DFT-r2SCAN predicts that an O-vacancy center plus extra H in the near-interface region of the Si4O5N2/Si(001) structure (depth in a-Si4O5N2 = 4.7 Å, relative to interface 1) (remark: one site in one model; shallow levels aren't counted) has a stable charge with the Fermi level at the VBM of Si of 1 e and a stable charge with the Fermi level at the CBM of Si of 0.00 e.
DFT-PBEsol predicts that copper at the coincidence-lattice interface of rhodium (111) with the nitrogen-terminated (0001) face of WC-type TaN (interfacial solute density of one atom per 1.00 nm², 16:13 surface cells in coincidence at 13.9°, TaN side strained by 1.5% and 1.5%) (remark: not checked against measurements; an idealized interface, with no sites tried inside the TaN) has a segregation energy from a substitutional site in bulk Rh (negative if bound) (most stable site) of -0.56 eV.
LDA on r²SCAN+rVV10 geometries predicts that a freestanding (0001)-oriented film of wurtzite GaN (P63mc, 7 cation layers thick) (2×2 cell (35 Å²), OH⁻ on the +P face and H⁺ on the −P face, 3 each, 1 Al-for-Ga substitution(s) in the middle layers) (remark: not checked against measurements; sensitive to the arrangement of H; its sign can depend on which middle layer the dopants took) has a change on doping in the vacuum-level step (polarization's positive face minus polarization's negative face) of 0.05 eV.
DFT-HSE06 gives Ge on Y's site in cubic Y2O3 (Ia-3) (charge 0, spin 1/2, on the Y site with 6 O at a mean 2.28 Å, about C3 symmetry, nucleus: O with 1 Ge at 1.89 Å and 3 Y at 2.35 to 2.46 Å, 1.89 Å from the atom with the most spin, mean of 3 alike) (remark: this charge is never the stable one) a principal ¹⁷O hyperfine value (smallest in size) of -38.2 MHz, a principal ¹⁷O hyperfine value (middle in size) of -38.4 MHz, a principal ¹⁷O hyperfine value (largest in size) of -79.4 MHz and a core-polarization part of the isotropic ¹⁷O hyperfine coupling of 10.5 MHz.
r²SCAN+rVV10 predicts that a surface O atom (bonded to Zr, and to Zr of the adsorbate; accepting an H bond from O; 0.4 Å above the adsorbate-free surface's top heavy atom) beside the adsorbed product of the step O-Zr(C5H5)(NMe2)2* → O-ZrH(C5H5)(NMe2)* + MeN=CH2 (earlier: ZrCp(NMe2)3 binds at O-H and loses NMe2 as HNMe2) on hydroxylated (-111) surface of monoclinic ZrO2 with 4.5 bridging OH groups per nm² (adsorbate coverage of 0.75 per nm²) (remark: the product may have lower forms) has a bond length O-Zr of 2.04 Å, a bond length O-Zr (to the adsorbate) of 1.93 Å and a hydrogen-bond length from H to its acceptor (accepted from O) of 2.20 Å.
rev-vdW-DF2//r²SCAN+rVV10 gives the etch step CCl4(g) → CCl3 (on 1 Si) + Cl (on 1 Si) (CCl4 breaking its C-Cl bond) on adsorbate-free Si(111) 2×2 reconstruction with adatoms and rest atoms (periodic surface cell, 1.54 nm² in area) (remark: not checked against measurements) an activation barrier (from the adsorbed state) of 0.15 eV, a transition-state energy (relative to the separated reactants) of -0.45 eV, a reverse barrier of 2.96 eV and an overall barrier (largest rise from any state to a later one) of 0.15 eV.
r²SCAN+rVV10 predicts that the reaction AlMe2* → AlMe* + Me* (further dissociation; following AlMe3 → AlMe2* + Me*; the grafted Al is bonded to two Ge of the surface) on bare Ge(100)-p(2×2), buckled-dimer reconstruction (slab model with a 1.28 nm² lateral cell) has a zero-point correction to the activation barrier of -0.02 eV and a zero-point correction to the reaction energy of 0.05 eV.
LAK + Landauer transport predicts that Mg at the Σ9 (114)[1-10] symmetric tilt boundary in face-centred cubic Ir (substitutional at Ir site, 3.19 solute atoms/nm²) (remark: the same calculation in r2SCAN missed its lab check on pure metals' clean boundaries; a lower structure may exist; may not be converged) has a specific resistance added to the clean boundary's of 0.336 fΩ m², a specific resistance of 0.906 fΩ m², a mean electron reflection probability of 64.7 % and a Landauer conductance per area of 0.7138 ×10¹⁵ S/m².